Simulation summary

deposition of TiSi$_2$(s) from TiBr$_4$(g) and 6 SiH$_2$I$_2$(g), releasing 4 SiBrI$_3$(g) and 6 H$_2$(g) by rev-vdW-DF2 (remark: this method missed its lab check, putting depositions too far uphill) => ΔE$_{el}$ for the reaction -0.14 eV, reaction Gibbs energy at 200 °C with all gaseous species at partial pressures of 1 bar -1.35 eV, reaction Gibbs energy at 300 °C with all gaseous species at partial pressures of 1 bar -1.56 eV, reaction Gibbs energy at 400 °C with all gaseous species at partial pressures of 1 bar -1.79 eV
indium phosphide (space group F$\bar{4}$3m), P vacancy at the P-core Lomer dislocation, Burgers vector 1/2⟨110⟩, line along ⟨110⟩, glide plane (001), core structure: 5/7 ring, one defect per 16.7 Å of line by r²SCAN (remark: not checked against measurements; the crystal between the cell's cores is strongly sheared) => ε(+1/-1) − E$_{VBM}$ in the bulk 0.76 eV